Computed values

Calculations on AlYF6 [R-3, No. 148] with r2SCAN yield a net magnetization of 0.0 μ_B/atom.

Calculations on rosiaite (PbSb2O6) with r2SCAN yield a net magnetization of 0.0 μ_B/atom.

Calculations on Ti3K5ON5 [Ima2, No. 46] with r2SCAN yield a net magnetization of 0.0 μ_B/atom.

Calculations on Zr2GeSi3 [Amm2] with r2SCAN yield a net magnetization of 0.0 μ_B/atom.

With PBEsol, we obtain for YbPtAuIn [F-43m] a net magnetization of 0.0 μ_B/atom.

Calculations on VTaTiO6 [P42nm, No. 102] with r2SCAN+U yield a net magnetization of 0.0 μ_B/atom.

Calculations on Ga14Zn6Cu31 [R3m, No. 160] with r2SCAN yield a net magnetization of 0.0 μ_B/atom.

Calculations on TcZn3Mg12Te16 [I-43m, No. 217] with r2SCAN (remark: the magnetic order is undecided) yield a net magnetization of 0.2 μ_B/atom.

With r2SCAN, we obtain for PbLi2O3 [C2/m, No. 12] a net magnetization of 0.0 μ_B/atom.

Calculations on Pt4HgTe3 [Pm, No. 6] with r2SCAN-L yield a net magnetization of 0.0 μ_B/atom.

Calculations on ZnLi2F4 [R-3, No. 148] with r2SCAN yield a net magnetization of 0.0 μ_B/atom.

Calculations on Cu2SiTe2Se [Cmc21, No. 36] with r2SCAN yield a net magnetization of 0.0 μ_B/atom.

Calculations on Zn2CuCa2SrSi3 [Cmcm, No. 63] with LDA yield a net magnetization of 0.0 μ_B/atom.

Calculations on TaLiTeO6 [R3, No. 146] with r2SCAN yield a net magnetization of 0.0 μ_B/atom.

With HSE06, we obtain for YIrO3 [Pnma] a net magnetization of 0.0 μ_B/atom.

Calculations on Sn3Li2Br8 [P-1, No. 2] with HSEsol yield a net magnetization of 0.0 μ_B/atom.